## BaZn2AlGa4 (Immm)
PET-MAD-S 1.6 (machine-learned potential) results
volume per atom: 20.1 Å3/atom

## Zn4SSeTe2 (Amm2)
Stillinger-Weber (force field) results
G<sub>VRH</sub>: 32.84 GPa
modulus of elasticity (Hill average): 86.91 GPa
ω<sub>max</sub>(Γ) of the simulation cell: 415.6 cm-1
Poisson's ratio from the Hill-averaged bulk and shear moduli: 0.323
polycrystalline longitudinal elastic wave velocity v<sub>l</sub>: 4.905 km s⁻¹
transverse wave speed c<sub>T</sub> in a polycrystalline solid: 2.506 km s⁻¹

## NbLi<sub>7</sub>O<sub>6</sub> (R3), neutral lithium monovacancy (V<sub>Li</sub>) (site 3 of 3), 28-atom host supercell
DFT-LDA results
total spin magnetic moment of the cell: 1 Bohr magnetons
largest single-site spin moment (m<sub>max</sub>): 0.256 Bohr magnetons

## Zr3Ti3Ge2Si (P-62m), (10-10) surface, 18.2 Å film
hybrid DFT (HSE06) results
vacuum work function: 3.46 eV

## SnGe (Pmma), (001) surface, 12.3 Å film, hydrogen-capped
PET-OMat-S (machine-learned potential) results
E<sub>surf</sub> with the bulk solid and H<sub>2</sub> molecules as reference states: 0.682 J m⁻²

## InAuMg<sub>2</sub> (P4/mmm)
DFT (r2SCAN) results
N(E) within ~0.4 eV of E<sub>F</sub>: 0.329 states/eV per atom

## GaAlRu<sub>4</sub>La<sub>4</sub> (C2)
TM results
calculated band gap: 0.00 eV

## MnTa<sub>4</sub>(1 1 0) surface (I4/m), thickness t = 5.1 Å
DFT (r2SCAN) results
vacuum work function: 4.26 eV

## Zr<sub>5</sub>CSb<sub>3</sub> (P6<sub>3</sub>/mcm), neutral zirconium monovacancy (V<sub>Zr</sub>) (17-fold site), 36-atom host supercell
DFT-LDA results
N(E) within ~0.4 eV of E<sub>F</sub>: 0.499 states/eV per atom

## tin(II) sulfide (Cmc2<sub>1</sub>), two-dimensional (2D) nanosheet, number of layers: 2
DFT-LDA results
EA: 3.60 eV
lab value: SnS (Pnma): electron affinity = 3.65 eV (single crystal, 300 K, XPS and IPES)

## BeZn4S5 (R3m)
PET-MAD-S 1.6 (machine-learned potential) results
formation energy from the elements: -1.04 eV/atom

## Zn<sub>3</sub>Pd<sub>2</sub>PtZr<sub>3</sub> (P31m), indium dopant on a palladium site (In<sub>Pd</sub>), 1/6 substitution
DFT (r2SCAN) results
lattice parameter a: 7.177 Å
cell length c: 3.563 Å
average distance from the dopant site to its 9 nearest neighbors: 2.880 Å
volume change per atom: 1.750 %